When AlAs (F-43m) with Te on 6.25% of the As sites (1.4×10²¹ cm⁻³) (periodic array of neutral dopants, at the undoped r2SCAN lattice, no spin-orbit coupling) is calculated with r2SCAN (remark: not checked against measurements), the doping-induced valence band edge shift (aligned at the host cores) is -0.093 eV, the unfolded weight at the valence band edge Ev is 100 %, the Te contribution to the valence band maximum is 5.9 %, the CBM energy of the doped crystal relative to the pristine CBM, after alignment at the host cores is -0.086 eV, the spectral weight retained by the conduction band edge is 99 % and the proportion of the CBM wavefunction residing on Te is 4.3 %.
We ran TASK on r²SCAN geometries on InSb (F-43m) with Ge on 6.25% of the Sb sites (9.0×10²⁰ cm⁻³) (periodic array of neutral dopants, at the undoped r2SCAN+rVV10 lattice, no spin-orbit coupling) (remark: not checked against measurements) and found that its doping-induced valence band edge shift (aligned at the host cores) is 0.104 eV, its unfolded weight at the valence band edge Ev is 99 %, its Ge contribution to the valence band maximum is 4.8 %, its CBM energy of the doped crystal relative to the pristine CBM, after alignment at the host cores is 0.044 eV, its spectral weight retained by the conduction band edge is 100 % and its proportion of the CBM wavefunction residing on Ge is 3.6 %.
When rutile GeO2 (P42/mnm) with Zr on 6.25% of the Ge sites (2.2×10²¹ cm⁻³) (periodic array of neutral dopants, at the undoped r2SCAN lattice, no spin-orbit coupling) is calculated with HSE06 on r²SCAN geometries (remark: not checked against measurements), the doping-induced valence band edge shift (aligned at the host cores) is -0.007 eV, the unfolded weight at the valence band edge Ev is 98 %, the Zr contribution to the valence band maximum is 0.1 %, the CBM energy of the doped crystal relative to the pristine CBM, after alignment at the host cores is 0.327 eV, the spectral weight retained by the conduction band edge is 88 % and the proportion of the CBM wavefunction residing on Zr is 0.5 %.
We ran TASK on r²SCAN geometries on rutile GeO2 (P42/mnm) with Ce on 2.08% of the Ge sites (7.5×10²⁰ cm⁻³) (periodic array of neutral dopants, at the undoped r2SCAN lattice, site symmetry mmm, no spin-orbit coupling) (remark: not checked against measurements; another form is close in energy, and other methods may prefer it) and found that its doping-induced valence band edge shift (aligned at the host cores) is 0.007 eV, its unfolded weight at the valence band edge Ev is 97 %, its Ce contribution to the valence band maximum is 0.0 %, its CBM energy of the doped crystal relative to the pristine CBM, after alignment at the host cores is 0.135 eV, its spectral weight retained by the conduction band edge is 94 % and its proportion of the CBM wavefunction residing on Ce is 0.1 %.
When substitutionally Sn-doped MgZnO2 (Pmc21, 6.25% of Mg sites, 1.3×10²¹ cm⁻³) (ordered alloy, periodic array of neutral dopants, at the undoped r2SCAN lattice, no spin-orbit coupling) is calculated with TASK on r²SCAN geometries (remark: not checked against measurements), the doping-induced valence band edge shift (aligned at the host cores) is -0.005 eV, the unfolded weight at the valence band edge Ev is 90 % and the Sn contribution to the valence band maximum is 0.1 %.
We ran TASK on r²SCAN+rVV10 geometries on 2H-MoS2 (P63/mmc) with a substitutional Zr_Mo density of 7.7×10²⁰ cm⁻³ (4.17% of the Mo sublattice) (bulk layered crystal, periodic array of neutral dopants, at the undoped r2SCAN+rVV10 lattice, no spin-orbit coupling) (remark: not checked against measurements; its carriers just fill a band of the ordered array, and might be free in a random alloy) and found that its doping-induced valence band edge shift (aligned at the host cores) is 0.136 eV, its unfolded weight at the valence band edge Ev is 86 %, its Zr contribution to the valence band maximum is 2.8 %, its CBM energy of the doped crystal relative to the pristine CBM, after alignment at the host cores is 0.032 eV, its spectral weight retained by the conduction band edge is 93 % and its proportion of the CBM wavefunction residing on Zr is 0.2 %.
We ran LAK on r²SCAN geometries on anatase TiO2 (I41/amd) with Zr at 6.25% of the Ti positions and a dopant density of 1.8 × 10²¹ /cm³ (periodic array of neutral dopants, at the undoped r2SCAN lattice, no spin-orbit coupling) (remark: not checked against measurements) and found that its doping-induced valence band edge shift (aligned at the host cores) is -0.026 eV, its unfolded weight at the valence band edge Ev is 98 %, its Zr contribution to the valence band maximum is 0.2 %, its CBM energy of the doped crystal relative to the pristine CBM, after alignment at the host cores is 0.030 eV, its spectral weight retained by the conduction band edge is 93 % and its proportion of the CBM wavefunction residing on Zr is 0.9 %.
When AlAs (F-43m) with Be on 1.56% of the Al sites (3.4×10²⁰ cm⁻³) (periodic array of neutral dopants, at the undoped r2SCAN lattice, no spin-orbit coupling) is calculated with TASK on r²SCAN geometries (remark: not checked against measurements), the doping-induced valence band edge shift (aligned at the host cores) is 0.061 eV, the unfolded weight at the valence band edge Ev is 96 %, the Be contribution to the valence band maximum is 0.7 %, the CBM energy of the doped crystal relative to the pristine CBM, after alignment at the host cores is 0.037 eV, the spectral weight retained by the conduction band edge is 100 % and the proportion of the CBM wavefunction residing on Be is 0.4 %.
We ran r2SCAN on 3C-SiC (F-43m) with Pb on 3.12% of the Si sites (1.5×10²¹ cm⁻³) (periodic array of neutral dopants, at the undoped r2SCAN lattice, no spin-orbit coupling) (remark: not checked against measurements) and found that its doping-induced valence band edge shift (aligned at the host cores) is 0.053 eV, its unfolded weight at the valence band edge Ev is 86 %, its Pb contribution to the valence band maximum is 4.5 %, its CBM energy of the doped crystal relative to the pristine CBM, after alignment at the host cores is 0.065 eV, its spectral weight retained by the conduction band edge is 96 % and its proportion of the CBM wavefunction residing on Pb is 3.2 %.
When SiGe (F-43m) with O on 1.56% of the Ge sites (3.7×10²⁰ cm⁻³) (ordered alloy, periodic array of neutral dopants, at the undoped r2SCAN lattice, site symmetry mm2, no spin-orbit coupling) is calculated with LAK on r²SCAN geometries (remark: not checked against measurements), the doping-induced valence band edge shift (aligned at the host cores) is -0.045 eV, the unfolded weight at the valence band edge Ev is 88 %, the O contribution to the valence band maximum is 0.4 %, the CBM energy of the doped crystal relative to the pristine CBM, after alignment at the host cores is -0.045 eV, the spectral weight retained by the conduction band edge is 78 % and the proportion of the CBM wavefunction residing on O is 2.1 %.
We ran LAK on r²SCAN geometries on AlAs:C (F-43m, N_C = 6.8×10²⁰ cm⁻³, 3.12% of As sites) (periodic array of neutral dopants, at the undoped r2SCAN lattice, no spin-orbit coupling) (remark: not checked against measurements) and found that its doping-induced valence band edge shift (aligned at the host cores) is 0.071 eV, its unfolded weight at the valence band edge Ev is 98 %, its C contribution to the valence band maximum is 1.6 %, its CBM energy of the doped crystal relative to the pristine CBM, after alignment at the host cores is 0.041 eV, its spectral weight retained by the conduction band edge is 97 % and its proportion of the CBM wavefunction residing on C is 1.2 %.
When InAlP2 (P-4m2) with C on 1.56% of the P sites (3.4×10²⁰ cm⁻³) (ordered alloy, periodic array of neutral dopants, at the undoped r2SCAN lattice, no spin-orbit coupling) is calculated with LAK on r²SCAN geometries (remark: not checked against measurements), the doping-induced valence band edge shift (aligned at the host cores) is 0.037 eV, the unfolded weight at the valence band edge Ev is 98 %, the C contribution to the valence band maximum is 1.9 %, the CBM energy of the doped crystal relative to the pristine CBM, after alignment at the host cores is 0.025 eV, the spectral weight retained by the conduction band edge is 99 % and the proportion of the CBM wavefunction residing on C is 0.7 %.